{"formula": "bare Ru(0001)", "case": "reacted MeCHO (split into C2H3O (on Ru) and H (on Ru)), coverage 0.99 per nm²", "xc": "r2SCAN on r2SCAN+rVV10 geometries", "remark": "other products may be lower", "work function with the adsorbate [eV]": 4.64}
{"formula": "uncovered (111) face of iridium", "case": "intact adsorbed Ru(EtCp)2, adsorption density 0.98 nm⁻²", "xc": "r2SCAN on r2SCAN+rVV10 geometries", "remark": "partly dissociated, with a bond stretched by over 18%; at best metastable, as a reacted form is lower", "work function with the adsorbate [eV]": 3.35}
{"formula": "uncovered (110) face of molybdenum", "case": "reacted HfCp2Me2 (split into C11H13Hf (on Mo) and CH3 (on Mo)), adsorption density 0.89 nm⁻²", "xc": "r2SCAN on r2SCAN+rVV10 geometries", "remark": "other products may be lower", "work function with the adsorbate [eV]": 3.13}